1. WRu (R-3m): GGA-PBEsol average volume per atom 14.6 A^3/atom
2. Zn₈SeS₆O (F-43m): GGA-PBEsol average volume per atom 18.6 A^3/atom